crystal, space group, system, functional, remark, result
Sb_3 on clean monoclinic HfO2(-111), -, "lowest total energy among the structures sampled, no cluster-surface reaction", rev-vdW-DF2, the same calculation in r2SCAN+rVV10 missed its lab check, E_b = [n E_adatom/slab − E_cluster/slab − (n − 1) E_slab]/n 1.25 eV; E_(N−1) + E_1 − E_N (adsorbed clusters and isolated adatom) 1.75 eV; E_b/n relative to isolated gas-phase atoms (positive = bound) 2.50 eV
clean GaAs(110) surface, -, "reaction Si (adatom) + Ga (top layer) → Si (top layer) + Ga (adatom) (incorporation of an adatom), surface cell area 1.35 nm²", r2SCAN+rVV10, -, mean length of the bonds between the silicon adatom and neighbouring substrate atoms 2.47 Å; avg. Si-host bond distance (top-layer site) 2.45 Å
Ru(0001) slab with H adatoms in threefold fcc sites at full monolayer coverage, -, "N atom (in C11H24HfN3, which has no bond to the surface; bonded to 2 C and Hf; one of 2 alike) of reacted HfCp(NMe2)3 (turned into C11H24HfN3 (with H from the slab, with no bond to the surface)), coverage 0.99 × 10¹⁴ cm⁻²", PBEsol ΔSCF on r2SCAN+rVV10 geometries, "its lab check passed, but had no case like this; other products may be lower; the hole is probably overscreened in this small cell; a charge-transfer final state, so the main line may lie higher", N 1s core-electron binding energy (CEBE) from E_F on a scale anchored to one measured line 399.28 eV
a-In–Ga–Zn–O with cation ratio In:Ga:Zn = 2:2:1, -, "Ga atom (bonded to 4 O; 2.91 Å from the defect) at interstitial H (charge -1; as a hydroxyl; nearest metals Ga at 2.4 Å, Zn at 2.6 Å, Zn at 2.6 Å, In at 2.8 Å and Ga at 2.9 Å)", r2SCAN, "such values missed their lab check; a learned potential made the glass; it may ionize in a larger cell; metals trap two of the electrons, and in HSE06 such forms are almost never as stable as charge +1", ⁷¹Ga quadrupole coupling C_Q (eQV_zz/h) 3.3 MHz; EFG tensor asymmetry 0.79
N segregant at the coincidence interface between Rh(111) and β-Si3N4(0001), -, "ground-state solute site, one solute per 1.56 nm² of interface, lattice-matched at 25:3 surface cells with a 30° twist, Si3N4 strained by 2% and 2%", r2SCAN, "an idealized interface, with no sites tried inside the Si3N4", nearest Si neighbor distance of the N solute 1.72 Å; nearest Rh neighbor distance of the N solute 1.88 Å; Bader partial charge of the N impurity atom -1.32 e; Hirshfeld-partitioned magnetic moment of solute N 0.00 Bohr magnetons; volume of the Voronoi polyhedron around the N solute 10.0 Å3
bulk ZrF4, C2/c, etch reaction ZrF4(s) + HCl(g) → ZrF3Cl(g) + HF(g), ωB97M-V//r2SCAN+rVV10, only r2SCAN+rVV10 has a lab check's verdict, ΔE_overall per atom removed 2.84 eV
low-cristobalite SiO2(101) carrying 4.9 single (Q³) SiOH groups per 100 Å², -, "reaction O-SiH2(NEt2)* + NH2 → O-SiH(NEt2)* + NH3 (hydrogen abstraction by a radical; following O-H* + SiH2(NEt2)2 → O-SiH2(NEt2)* + HNEt2; the grafted Si is bonded to one O of the surface), 1.63 nm² surface cell", transition-state theory on r2SCAN+rVV10, not checked against measurements; depends by tenths of an eV on whether the radical is hydrogen-bonded; depends on whether the radical takes a hydrogen bond, log10(k_f/s⁻¹) at 400 °C starting from the adsorbed pre-reaction complex 11.6
Ta, "Im-3m, cubic", "[1-11]-oriented step edge on the (110) face, obtained from the unreconstructed stepped (6 5 -1) surface with single-layer steps and 14.7 Å terraces", r2SCAN+rVV10 on rescaled PBEsol geometries, "this method missed its lab check; run without spin, though a magnetic state lies lower", step formation energy E_step per unit cell along the step 546 meV; step energy per unit length 190.8 meV/Å
the gas-phase dissociative ionization e⁻ + AlH2(NiPr2) → AlH(NiPr2) + H⁺ + 2 e⁻, -, -, PBE0-D3(BJ)//ωB97X-D3(BJ), not checked against measurements, 0 K thermochemical threshold energy 17.05 eV
the reaction AlH(CH3)2* + RuF5* → AlH(CH3)2F* + RuF4* on Al-terminated RuAl(100), -, -, optB88-vdW//rev-vdW-DF2, the same calculation in rev-vdW-DF2 missed its lab check, activation energy E_a (reference: reactants adsorbed separately) 0.51 eV
adlayer of tmeda on Al/Co-terminated CoAl(110), -, "1.6 nm² cell, tmeda: tetramethylethylenediamine", r2SCAN+rVV10//rev-vdW-DF2, not checked against measurements; at best metastable in rev-vdW-DF2; the slab's lower magnetic state isn't used, "E_ads per adsorbate at 2.5 nm⁻² (average, negative = bound) -0.90 eV"
gas-phase dissociative electron attachment e⁻ + SnMe(OH) → Sn(OH) + CH3⁻, -, -, PBE0-D3(BJ)//ωB97X-D3(BJ), not checked against measurements, 0 K thermochemical threshold energy 2.48 eV
single Cl-for-Al substitution 4.4 Å under the mixed Al–Ir termination of IrAl(110), -, -, RPBE on rescaled rev-vdW-DF2 geometries, the same calculation in rev-vdW-DF2 missed its lab check on pure metals, "Cl-for-Al substitutional energy with μ(Cl) = E(HCl, gas) − ½E(H2, gas) and μ(Al) = E(solid Al) per atom 7.58 eV"
polar orthorhombic (Pca21) ZrO2 with Sc on 3.12% of the cation sites and Nb on 3.12% of the cation sites, -, "stress-free, one quasi-random Zr30ScNbO64 cell", r2SCAN+rVV10, not checked against measurements, bulk modulus (Voigt–Reuss–Hill average) 208 GPa; G_VRH 109 GPa
bare Mo(110), -, "reaction Mo(PhEt)2 → C16H19Mo* + H* (by C-H scission; Mo(PhEt)2 = bis(ethylbenzene)molybdenum) at a full inhibitor layer of butanethiol (bound by BuSH → C4H9S* + ½ H2; 5.9 per nm²), less one molecule per cell,, 1.54 nm² cell, gas at 10 Pa", transition-state theory on r2SCAN+rVV10, not checked against measurements; a structure isn't fully relaxed; an unconfirmed saddle; assumes that the H is carried off; with estimated vibrations, "log10 of the net rate per site in s⁻¹ at 150 °C, ignoring competing reactions -13.1; log10 of the net rate per site in s⁻¹ at 250 °C, ignoring competing reactions -11.0; log10 of the net rate per site in s⁻¹ at 350 °C, ignoring competing reactions -9.6"
polar dissociation of an isolated AlCl(NH2) molecule to AlCl⁺ and NH2⁻ by electron impact, -, -, PBE0-D3(BJ)//ωB97X-D3(BJ), not checked against measurements, 0 K thermochemical threshold energy 11.11 eV
unsupported (110) nanosheet comprising 6 cationic layers of t-Hf0.5Zr0.5O2 (P42/nmc), -, "indexed using lattice parameters 3.6, 3.6 and 5.2 Å, Hf planes alternating with Zr planes, 2 O-to-NH exchange(s) per 26 Å² on each of the two surfaces", r2SCAN+rVV10, not checked against measurements; it may have no barrier to the lower form; only metastable, average bond distance in metal layer 1 counting inward from the surface (mean of top and bottom) 2.091 Å; average bond distance in metal layer 2 counting inward from the surface (mean of top and bottom) 2.151 Å; average bond distance in metal layer 3 counting inward from the surface (mean of top and bottom) 2.144 Å
the reaction cyclo[C(C)CCHCHCH]* → CCHCHCHCC* on Ir(111), -, -, rev-vdW-DF2, this method missed its lab check, activation barrier relative to the adsorbed reactant 0.95 eV
Al(CH3CH(CH2)CH3)2Cl surface species on the Al-terminated (110) facet of Al3Ti, -, -, rev-vdW-DF2, "some starts fell apart, so it may be short-lived", shortest bond from adsorbate Al to surface Al 2.67 Å; closest Al(ads)–Ti(surf) contact 2.85 Å; closest C(ads)–Al(surf) contact 2.26 Å; closest Cl(ads)–Al(surf) contact 2.36 Å; longest intra-adsorbate Al-C bond length 2.23 Å; longest carbon-carbon bond length in the adsorbate 1.54 Å
Al3Ta, "I4/mmm, tetragonal", "cleavage along the (100) plane, Strukturbericht D0_22", r2SCAN, this method missed its lab check; leaves out plastic flow and lattice trapping, Griffith fracture toughness K_Ic (min. over crack front orientations) 1.08 MPa m^0.5; Griffith K_Ic for the toughest crack-front direction 1.09 MPa m^0.5
β-Si3N4(0001) with no adsorbed species, -, "band of the N-C stretch of CH2 bonded to C and N (mixed with the rock of CH3 bonded to C; the 3rd highest in wavenumber of 3 such; one mode per cell) at the reacting site after the step Hf(NEtMe)4 → Hf(NEtMe)3* + NEtMe*, 1.5 nm² supercell", rev-vdW-DF2, such values missed their lab check in r2SCAN+rVV10; the product may have lower forms, ν̃_harm 802 cm⁻¹
GaInO4Zn, "P2/m, monoclinic", "Al-Al pair (Al(Ga)–Al(Ga)), Ga and Zn ordered in rows, charge 0, atom: O with 2 Al at 1.83 Å and 1 Zn at 2.02 Å, 1.8 Å from the defect", r2SCAN ΔSCF, such values missed their lab check, "oxygen 1s core-electron binding energy minus its value at the same site in the defect-free lattice -0.05 eV; ΔE_B(O 1s) relative to the perfect-crystal O site average 0.22 eV; initial-state component of the oxygen 1s XPS chemical shift, referenced to the same crystallographic site in the defect-free host -0.45 eV; final-state term of the O 1s CLS (referenced to the equivalent site in the defect-free bulk) 0.40 eV"
Rh, Fm-3m, "interstitial C, under 1 bar each of CH4 and H2, if no compound forms", PBEsol on rescaled r2SCAN geometries, the same calculation in r2SCAN missed its lab check on heats of solution, base-10 logarithm of the solid solubility of carbon at 100 °C in atoms per matrix atom -20.0; base-10 logarithm of the solid solubility of carbon at 400 °C in atoms per matrix atom -8.7; base-10 logarithm of the solid solubility of carbon at 800 °C in atoms per matrix atom -3.3
clean α-Al2O3(0001) surface, -, "ordered monolayer of the phosphonic acid C6H6F9O3P (R-PO(OH)2 → RPO3H* + H*, R = 1H,1H,2H,2H-perfluorohexyl, H* on a surface anion)", optB88-vdW on rev-vdW-DF2 geometries, "this kind of calculation missed its lab check; at one density or more, protons moved, so the layer isn't quite the equation's product; at one density or more, includes a rearrangement of the surface", "packing density with the lowest energy per molecule among 2.04, 2.56 and 3.41 2.56 molecules/nm²"
diamond cubic Si, Fd-3m, "Au on Si's site next to interstitial H, charge +1, spin 1/2, about C1 symmetry, nucleus: Si with 4 Si at 2.34 to 2.36 Å, 6.05 Å from the atom with the most spin", PBEsol on HSE06 geometries, the isotropic part lacks core polarization, ²⁹Si a_iso -13.2 MHz; anisotropic ²⁹Si hyperfine constant b (A∥ = a + 2b) -4.26 MHz
(111)-oriented TiN with O on every N site of the next growth layer and H attached to one of every three such O atoms, -, "C atom (in C4HF5, which has no bond to the surface; bonded to H and 2 C) of reacted hexafluorobutadiene (split into C4HF5 (with H from the slab, with no bond to the surface) and HF (with H from the slab, with no bond to the surface)), coverage 1.08 × 10¹⁴ cm⁻²", RPBE ΔSCF on r2SCAN+rVV10 geometries, "not checked against measurements; an idealized termination; other products may be lower; a charge-transfer final state, so the main line may lie higher", "core-level C 1s binding-energy shift (relative to C bonded to 2 C and F in gaseous C4F6, after adding the adsorbate-free surface's work function) -5.61 eV"
an adlayer of atomic N on Ni/Si-terminated NiSi(010) (axes b < a < c), -, 1.16 nm² cell, rev-vdW-DF2, not checked against measurements; the surface itself rearranges, "integral formation energy per adsorbate at 8.7 nm⁻², referred to gaseous N2 -0.78 eV; integral formation energy per adsorbate at 10.4 nm⁻², referred to gaseous N2 -0.63 eV; integral formation energy per adsorbate at 12.1 nm⁻², referred to gaseous N2 -0.53 eV; integral formation energy per adsorbate at 13.9 nm⁻², referred to gaseous N2 -0.41 eV"
"initially bare Cu(111), after adsorbing 4.6 I per nm²", -, 0.66 nm² cell, r2SCAN+rVV10, -, "mean net atomic charge (Bader) before modification, surface Cu that gains 1 added I neighbours -0.03 e; post-modification mean Bader charge of surface Cu bound to 1 added I 0.07 e; mean Cu–Cu back-bond length before modification, for back bonds that stay intact, surface Cu bonded to 1 of the added I 2.513 Å; mean Cu–Cu back-bond length after modification, intact back bonds of surface Cu bonded to 1 added I 2.519 Å"
gaseous HfF4(py), -, name: tetrafluoro(pyridine)hafnium, PBE0-D3(BJ)//ωB97X-D3(BJ), not checked against measurements, first vertical ionization energy 10.61 eV; adiabatic IE to a weakly bound cationic complex of fragments 9.79 eV; vertical electron affinity EA_v 0.51 eV; adiabatic electron affinity EA_ad 1.10 eV; negative-ion vertical detachment energy 1.75 eV
Ge, -, F at an interstitial site (F(i)), HSE06, a charge may not be stable; a lower state may be missing; a further charge may be stable; this method missed its lab check, "maximum stable charge state, q_max 1 e; minimum stable charge state -1 e"
reaction Si2H6* → SiH3SiH2* + H* on Si-terminated ZrSi2(021) (axes c < a < b), -, -, harmonic transition-state theory on optB88-vdW//rev-vdW-DF2, the same calculation in rev-vdW-DF2 missed its lab check on barriers; a pose with a barely broken bond is lower, decadic logarithm of the forward rate coefficient in s⁻¹ at 200 °C 11.3; decadic logarithm of the forward rate coefficient in s⁻¹ at 300 °C 11.5; decadic logarithm of the forward rate coefficient in s⁻¹ at 400 °C 11.6
4H-SiC (P63mc) with P on 6.25% of the Si sites (3.0×10²¹ cm⁻³), -, "periodic array of neutral dopants, site beside 4 C (quasi-cubic), at the undoped r2SCAN lattice, site symmetry 3m, no spin-orbit coupling", r2SCAN, "the same calculation in HSE06 missed its lab check; another form is close in energy, and other methods may prefer it", calculated band-gap change ΔE_g for jellium electron doping of the pure host to the same carrier concentration -0.027 eV; optical mass of the pristine host at the same free-electron density with compensating jellium 0.508 mₑ; unscreened Drude plasma energy with the dopants replaced by jellium at the same free-electron density 2.87 eV